First-principles data

r2SCAN run on UAl2Si (P4/mmm, tetragonal) finished: mean net atomic charge of U from Bader analysis = 0.74 e, mean net atomic charge of Al from Bader analysis = 0.21 e, mean net atomic charge of Si from Bader analysis = -1.17 e
r2SCAN run on La4Re6O19 (I23, cubic) finished: mean net atomic charge of La from Bader analysis = 2.24 e, mean net atomic charge of Re from Bader analysis = 2.27 e, mean net atomic charge of O from Bader analysis = -1.19 e
r²SCAN+rVV10 run on Tb7RuI12 (R-3, rhombohedral) finished: mean net atomic charge of Tb from Bader analysis = 1.60 e, mean net atomic charge of Ru from Bader analysis = -2.82 e, mean net atomic charge of I from Bader analysis = -0.70 e
r2SCAN run on Pd9SnSb2 (P4/mmm) finished: mean net atomic charge of Pd from Bader analysis = -0.23 e, mean net atomic charge of Sn from Bader analysis = 0.85 e, mean net atomic charge of Sb from Bader analysis = 0.62 e
r2SCAN run on Tb3In5S12 (P2_1/m, monoclinic) finished: mean net atomic charge of Tb from Bader analysis = 1.96 e, mean net atomic charge of In from Bader analysis = 1.44 e, mean net atomic charge of S from Bader analysis = -1.09 e
r²SCAN+U run on NaFeInF6 (P4_2nm, tetragonal) finished: mean net atomic charge of Na from Bader analysis = 0.91 e, mean net atomic charge of Fe from Bader analysis = 1.62 e, mean net atomic charge of In from Bader analysis = 2.20 e, mean net atomic charge of F from Bader analysis = -0.79 e
r²SCAN+U run on K4PuF10 (C2/m, monoclinic) finished: mean net atomic charge of K from Bader analysis = 0.91 e, mean net atomic charge of Pu from Bader analysis = 2.98 e, mean net atomic charge of F from Bader analysis = -0.66 e
r2SCAN run on Li2TlIO6 (R3, rhombohedral) finished: mean net atomic charge of Li from Bader analysis = 0.90 e, mean net atomic charge of Tl from Bader analysis = 1.73 e, mean net atomic charge of I from Bader analysis = 3.63 e, mean net atomic charge of O from Bader analysis = -1.20 e
r²SCAN+rVV10 run on GaTaBr6 (C2/m, monoclinic) finished: mean net atomic charge of Ga from Bader analysis = 0.77 e, mean net atomic charge of Ta from Bader analysis = 2.26 e, mean net atomic charge of Br from Bader analysis = -0.50 e
r2SCAN run on matlockite-type lanthanum oxychloride finished: mean net atomic charge of La from Bader analysis = 2.13 e, mean net atomic charge of O from Bader analysis = -1.34 e, mean net atomic charge of Cl from Bader analysis = -0.79 e
r2SCAN run on Ba2SbO4 (I4/mmm) finished: mean net atomic charge of Ba from Bader analysis = 1.56 e, mean net atomic charge of Sb from Bader analysis = 2.38 e, mean net atomic charge of O from Bader analysis = -1.37 e
r2SCAN run on Ba2RhH5 (I4mm, tetragonal) finished: mean net atomic charge of Ba from Bader analysis = 1.40 e, mean net atomic charge of Rh from Bader analysis = -0.39 e, mean net atomic charge of H from Bader analysis = -0.48 e
r2SCAN run on L11 NiCu finished: mean net atomic charge of Ni from Bader analysis = -0.05 e, mean net atomic charge of Cu from Bader analysis = 0.05 e
r2SCAN run on Ni14RhZn (Amm2, orthorhombic) finished: mean net atomic charge of Ni from Bader analysis = 0.00 e, mean net atomic charge of Rh from Bader analysis = -0.41 e, mean net atomic charge of Zn from Bader analysis = 0.36 e
r²SCAN+U+rVV10 run on PaTiCl6 (C2/m, monoclinic) finished: mean net atomic charge of Pa from Bader analysis = 2.47 e, mean net atomic charge of Ti from Bader analysis = 1.60 e, mean net atomic charge of Cl from Bader analysis = -0.68 e
r2SCAN run on Hf2ZnP (P2_1/m, monoclinic) finished: mean net atomic charge of Hf from Bader analysis = 1.39 e, mean net atomic charge of Zn from Bader analysis = -1.00 e, mean net atomic charge of P from Bader analysis = -1.78 e
r²SCAN+rVV10 run on La2SeS (P4/mmm, tetragonal) finished: mean net atomic charge of La from Bader analysis = 1.56 e, mean net atomic charge of Se from Bader analysis = -1.54 e, mean net atomic charge of S from Bader analysis = -1.57 e
r2SCAN run on EuRh6Si4 (P-6m2) finished: mean net atomic charge of Eu from Bader analysis = 1.42 e, mean net atomic charge of Rh from Bader analysis = -0.68 e, mean net atomic charge of Si from Bader analysis = 0.66 e
r2SCAN run on Ir3Si (I4/mcm) finished: mean net atomic charge of Ir from Bader analysis = -0.54 e, mean net atomic charge of Si from Bader analysis = 1.61 e
r²SCAN+rVV10 run on Na3TmI6 (C2, monoclinic) finished: mean net atomic charge of Na from Bader analysis = 0.86 e, mean net atomic charge of Tm from Bader analysis = 1.93 e, mean net atomic charge of I from Bader analysis = -0.75 e
r²SCAN+rVV10 run on SrSnSe2 (Pmc21) finished: mean net atomic charge of Sr from Bader analysis = 1.51 e, mean net atomic charge of Sn from Bader analysis = 0.77 e, mean net atomic charge of Se from Bader analysis = -1.14 e
r²SCAN+U run on MgUF5 (C2/c, monoclinic) finished: mean net atomic charge of Mg from Bader analysis = 1.80 e, mean net atomic charge of U from Bader analysis = 2.40 e, mean net atomic charge of F from Bader analysis = -0.84 e
r2SCAN run on YbCuAl2 (R-3m) finished: mean net atomic charge of Yb from Bader analysis = 1.28 e, mean net atomic charge of Cu from Bader analysis = -1.63 e, mean net atomic charge of Al from Bader analysis = 0.18 e
r²SCAN+U run on YCu4Co3O12 (Im-3) finished: mean net atomic charge of Y from Bader analysis = 2.29 e, mean net atomic charge of Cu from Bader analysis = 1.44 e, mean net atomic charge of Co from Bader analysis = 1.56 e, mean net atomic charge of O from Bader analysis = -1.06 e
r²SCAN+rVV10 run on C14H11ClN2O4S (P21) finished: mean net atomic charge of C from Bader analysis = 0.16 e, mean net atomic charge of H from Bader analysis = 0.25 e, mean net atomic charge of O from Bader analysis = -1.30 e, mean net atomic charge of N from Bader analysis = -1.37 e, mean net atomic charge of S from Bader analysis = 3.22 e, mean net atomic charge of Cl from Bader analysis = -0.23 e
r2SCAN run on FePd3 (Pmmn) finished: mean net atomic charge of Fe from Bader analysis = 0.83 e, mean net atomic charge of Pd from Bader analysis = -0.28 e
r2SCAN run on AgCrO4 (Cmcm, orthorhombic) finished: mean net atomic charge of Ag from Bader analysis = 1.20 e, mean net atomic charge of Cr from Bader analysis = 2.18 e, mean net atomic charge of O from Bader analysis = -0.84 e
r²SCAN+U+rVV10 run on Fe2OsBr8 (C2/m, monoclinic) finished: mean net atomic charge of Fe from Bader analysis = 1.18 e, mean net atomic charge of Os from Bader analysis = 1.10 e, mean net atomic charge of Br from Bader analysis = -0.43 e
r2SCAN run on Rh3PdZn4 (P4/mmm) finished: mean net atomic charge of Rh from Bader analysis = -0.48 e, mean net atomic charge of Pd from Bader analysis = -0.43 e, mean net atomic charge of Zn from Bader analysis = 0.47 e
r2SCAN run on CaNb3O8 (Cm, monoclinic) finished: mean net atomic charge of Ca from Bader analysis = 1.60 e, mean net atomic charge of Nb from Bader analysis = 2.74 e, mean net atomic charge of O from Bader analysis = -1.23 e
r2SCAN run on MgRuGa (Pmmm, orthorhombic) finished: mean net atomic charge of Mg from Bader analysis = 1.50 e, mean net atomic charge of Ru from Bader analysis = -1.58 e, mean net atomic charge of Ga from Bader analysis = 0.08 e
r2SCAN run on titanium(III) sulfide (P-31c, trigonal) finished: mean net atomic charge of Ti from Bader analysis = 1.69 e, mean net atomic charge of S from Bader analysis = -1.13 e